First-principles data

| Formula | Symmetry | Method | Nearest-neighbour Sb–O distance [Å] | Nearest-neighbour Gd–O distance [Å] | Nearest-neighbour Ca–O distance [Å] | Nearest-neighbour Ba–O distance [Å] |
|---|---|---|---|---|---|---|
| monoclinic BaCaGdO6Sb | C2/c | r²SCAN | 1.97 | 2.23 | 2.41 | 2.71 |